DFT results

We ran DFT-PBEsol on the S_Ru substitution at the CSL Σ9 (221)[1-10] symmetric tilt boundary in RuAl (CsCl structure) (one solute atom per 0.80 nm²) (remark: not checked against measurements; the solute relaxes over 1 Å off that site) and found that its energy of the solute at its most stable segregation site minus that on a substitutional site in bulk RuAl is -1.75 eV.